Computed values

crystal  space group  case  theory  remark  surface energy γ [J m⁻²]  lab value
tetragonal LaC2(110) slab  -  11.0 Å film  r2SCAN  doubtful: it includes the strain energy of another functional's geometry  0.63  -
monoclinic HfO2(001) slab  -  13.1 Å film  MACE-MPA-0 (machine-learned potential)  -  1.24  -
Ba2 Sb1(100) slab  I4/mmm  5.3 Å film  PBE  -  0.28  -
Ca2 Se1 Te1(11-20) slab  R3m  9.5 Å film  rev-vdW-DF2  doubtful: it includes the strain energy of another functional's geometry  0.46  -
GaAl2SbAs2  I-4m2  (100) surface, 8.4 Å film  PET-OMat-S (machine-learned potential)  -  0.56  -
Ge1 Ru2 Si1(100) slab  P21  4.8 Å film  PBE  doubtful: it includes the strain energy of another functional's geometry  1.70  -
3C-Ag(110) slab  -  7.2 Å film  EAM (force field)  -  0.76  Ag (Fm-3m): mean surface energy = 1.12 J/m² (solid at melting point)
hexagonal Na3Sb(0001) slab  -  4.7 Å film  LDA  doubtful: it includes the strain energy of another functional's geometry  0.33  -
γ-P3N5(100) slab  -  5.2 Å film  PET-OMat-S (machine-learned potential)  -  1.73  -
Na1 Tl1(110) slab  Pm-3m  8.1 Å film  MACE-MPA-0 (machine-learned potential)  -  0.29  -
GaSb-I(110) slab  -  8.8 Å film  PBE+D3(BJ)  doubtful: it includes the strain energy of another functional's geometry  0.64  -
Si4 Ti1 V1(110) slab  F222  4.1 Å film  PBE  -  1.85  -
Al1 In1 Sb2(11-20) slab  R3m  6.8 Å film  PBE  -  0.44  -
hcp Pb(10-10) slab  P63/mmc  14.9 Å film  MACE-MPA-0 (machine-learned potential)  -  0.27  Pb (Fm-3m): mean surface energy = 0.56 J/m² (generally measured just below the melting point)
SrH2  Fm-3m  (111) surface, 13.5 Å film  PET-OMAD-S (machine-learned potential)  -  0.37  -
Al2 Ru1(10-10) slab  P-3m1  19.8 Å film  r2SCAN  doubtful: it includes the strain energy of another functional's geometry  1.73  -